r2SCAN on HSE06 geometries predicts that the Ti_{Al}-Zr_{Al} complex in wurtzite aluminum nitride (charge -1, spin 1/2, about Cs symmetry, nucleus: Al with 4 N at 1.84 to 1.90 Å, 3.27 Å from the atom with the most spin, mean of 2 alike) (remark: the ground state is unsure; the isotropic part lacks core polarization) has an isotropic component of the aluminum-27 hyperfine interaction of 16.9 MHz and a ²⁷Al anisotropic hyperfine constant b (A∥ = a + 2b) of 1.05 MHz.
DD-PBE0 on HSE06 geometries gives the F_{O}-H_{i} complex in θ-aluminium oxide (space group C2/m) (charge -1, spin 1/2, on the O site with 3 Al at a mean 1.83 Å, about C1 symmetry, nucleus: Al with 4 O at 1.78 to 1.83 Å, 2.61 Å from the atom with the most spin) (remark: this charge is never the stable one; the isotropic part lacks core polarization) an isotropic component of the aluminum-27 hyperfine interaction of 180 MHz and a ²⁷Al anisotropic hyperfine constant b (A∥ = a + 2b) of 15.3 MHz.